{"formula": "Rb2TeBr4I2", "sg": "I4/m, no. 87", "xc": "HSE06", "calculated smallest direct gap [eV]": 2.803, "hole conductivity effective mass (directional harmonic mean) [m_e]": 1.166, "shear modulus (VRH average) [GPa]": 3.56, "Young's modulus (Voigt–Reuss–Hill average) [GPa]": 9.19, "C11 [GPa]": 11.85, "C12 [GPa]": 3.41}
{"formula": "SnZnCa", "sg": "P6_3mc, no. 186", "case": "under an applied pressure of 1.5 GPa", "xc": "PET-MAD-S 1.6 (machine-learned potential)", "remark": "without LO-TO splitting", "highest phonon wavenumber at q = 0 (without LO–TO splitting) [cm-1]": 228}